With PBEsol+DMFT, we obtain for lanthanum nickel borocarbide (space group I4/mmm, No. 139) (in the unit cell of LaIr₂B₂C) a maximum PM-phase persistent d-shell moment of 0.071 μ_B, a maximum short-time (τ = 0) d-shell moment of 1.051 μ_B and a ratio of the quasiparticle effective mass to the band mass of 1.279. Calculations on Hf₂NbIn (space group P4/mmm, No. 123) with LDA (remark: doubtful) yield a Fermi-surface average of vF of 3.786 10⁵ m/s. Calculations on CaZrGeO₅ (space group C2/c, No. 15) ((001) plane strained biaxially by +0.8%) with r2SCAN+SOC yield a strain energy of 1.106 meV atom⁻¹ and an average of the two in-plane principal stresses (tension taken as positive) of 1.635 GPa. With r²SCAN, we obtain for HfRuCu₄ (space group F-43m, No. 216) a near-Fermi-level density of states (DOS, window half-width ≈ 0.2 eV) of 0.856 states/eV per atom, a Drude plasma energy ħω_p averaged over directions of 2.467 eV and an orientationally averaged ρλ figure of merit of 17.98 10⁻¹⁶ Ω m².